First-principles data

## trigonal Lu₂S₂Te (space group No. 164)
r²SCAN results
formation energy from the elements: -2.03 eV per atom

## cubic NbCu₃ (space group No. 225)
HSE06 results
remark: doubtful: it includes the strain energy of another functional's geometry
formation energy from the elements: 0.16 eV per atom

## monoclinic TaRuCu₃Pt (space group No. 8), Cm-ordered, unlike-pair fraction 42%
r²SCAN results
formation energy from the elements: -0.08 eV per atom

## tetragonal HfIr₈ (space group No. 139)
SCAN results
remark: doubtful: it includes the strain energy of another functional's geometry
formation energy from the elements: -0.26 eV per atom